CSi3Ge4 (R3m) / BLYP / DOS within ~0.2 eV of E_F 0.069 states/eV per atom
YCuP2 (I-4m2) / optB88-vdW / DOS within ~0.2 eV of E_F 0.298 states/eV per atom